According to r²SCAN, Znᵢ⁰ in strontium zinc gallium germanide (Sr₂ZnGa₄Ge₃) (No. 115) (calculated in a cell of 40 atoms) has a maximum host-atom displacement of 2.442 Å.